Σ41 (540)[001] symmetric tilt grain boundary in bcc Mo | r²SCAN | minimum Mo-Mo internuclear distance: 2.44 angstrom
Σ35 (513)[11-2] symmetric tilt grain boundary in fcc Ir | r²SCAN (remark: not checked against measurements) | W_sep (work of separation): 4.82 J m-2
C solute at the Σ3 (111)[1-10] STGB in fcc Rh, A = 0.75 nm² per solute | r²SCAN (remark: this method missed its lab check) | min E_seg vs. interstitial solute in bulk Rh (E_seg < 0: segregation favored): 0.00 eV
the gas-phase dissociative electron attachment e⁻ + TiClBr → TiCl + Br⁻ | r2SCAN-D4//ωB97X-D3(BJ) (remark: not checked against measurements) | thermochemical threshold at 0 K: 1.04 eV
neutral N atom interacting with a neutral Te atom in vacuum, most stable electronic state found within the spin-unrestricted approach | scalar-relativistic r2SCAN | excess of α over β electrons at an interatomic distance of 1 Å: 3 | excess of α over β electrons at an interatomic distance of 1.1 Å: 1 | excess of α over β electrons at an interatomic distance of 1.2 Å: 1 | excess of α over β electrons at an interatomic distance of 1.3 Å: 1 | excess of α over β electrons at an interatomic distance of 1.4 Å: 1 | excess of α over β electrons at an interatomic distance of 1.5 Å: 1
gaseous SeO2Cl⁺, singlet, rearranged, cation of: chlorodioxoselenium | ωB97X-D3(BJ) | zero-point vibrational energy (ZPVE): 0.204 eV
amorphous InGaZnO_x (In/Ga/Zn molar ratio 1/1/4), O atom (neighbours Zn at 2.01 Å (which has 4 O), Zn at 2.02 Å (4 O), Zn at 2.05 Å (4 O), Zn at 2.07 Å (4 O); 1.93 Å from the defect) at an O vacancy (charge +2; the missing O was bonded to 4 Zn; nearest metals Zn at 2.0 Å, Zn at 2.1 Å, Zn at 2.2 Å, Zn at 2.8 Å and Zn at 3.3 Å), spectral broadening 1 eV, measured ZnO peak used as the energy calibration standard | LAK with a full core hole on r2SCAN geometries (remark: not checked against measurements; a learned potential made the glass) | peak absorption cross section at the oxygen K edge (1st peak out of 3): 1.21 Mb | O K-edge XAS intensity at the top of peak 2 of 3 (as a cross section): 0.57 Mb | absolute height of the 3rd of 3 oxygen K-edge absorption peaks: 0.55 Mb
amorphous In-Ga-Zn oxide (In:Ga:Zn = 10:1:1), O atom (neighbours In at 2.07 Å (which has 5 O), In at 2.10 Å (6 O), In at 2.10 Å (6 O)), defect-free, quenched sample 2, 1 eV broadening, energy scale calibrated to ZnO's measured peak | LAK with a full core hole on r2SCAN geometries (remark: such values missed their lab check; a learned potential made the glass) | O K-edge absorption onset at a cross section of 0.25 Mb: 531.40 eV | absorption-weighted mean photon energy ⟨E⟩ at the O K edge from 528 to 548 eV: 537.94 eV | E_peak (O K-edge XAS, peak 1 of 2): 533.5 eV | O K-edge absorption peak energy (2nd of 2 peaks): 538.9 eV
a-In-Ga-O (cation ratio In:Ga = 1:5), O atom (bonded to 2 In and 2 Ga; 3.90 Å from the defect) at interstitial H (charge +1; as a hydroxyl; nearest metals In at 2.4 Å, Ga at 2.5 Å, In at 2.6 Å, Ga at 3.0 Å and Ga at 3.4 Å) | r²SCAN (remark: not checked against measurements; a learned potential made the glass; without the cell's charged background, about 0.2 eV higher per unit of positive charge; with the core hole its sign may differ) | O 1s binding energy shift without final-state effects, relative to the O average in the defect-free film: 0.48 eV | O 1s binding energy shift in the initial-state approximation, relative to the same atom without the defect: 0.30 eV
Ca-doped monoclinic HfO2 (P21/c) with Ca on 3.12% of cation sites and charge-compensating vacancies on 1.56% of O sites, fully relaxed Hf31CaO63 supercell, one special quasi-random structure | r²SCAN (remark: not checked against measurements) | smallest pseudocubic lattice constant: 5.126 angstrom | second-longest pseudocubic lattice parameter: 5.186 angstrom | pseudocubic long-axis length: 5.304 angstrom
layered hexagonal (held flat) AlN with Lu on 33.3% of the cation sites, clamped to the wurtzite phase's (0001) plane at 0% biaxial strain, one quasi-random Al32Lu16N48 cell | r2SCAN+rVV10 | average Bader charge per Al atom: 2.50 e | average Bader charge per Lu atom: 1.90 e | average Bader charge per N atom: -2.30 e
clean silicon (001) surface with a 2×1 reconstruction, reaction Sn (adatom) + Si (top layer) → Sn (top layer) + Si (adatom) (an adatom's exchange into the top layer), periodic surface cell, 2.36 nm² | HSE06-D3(BJ)//r2SCAN+rVV10 (remark: not checked against measurements; a bare dimer is flat rather than buckled in some state; a structure isn't fully relaxed; its electronic state is in doubt) | forward reaction barrier, Ea,fwd: 1.36 eV | reverse barrier: 1.13 eV | overall kinetic barrier (largest cumulative energy climb between any state and a later one): 1.37 eV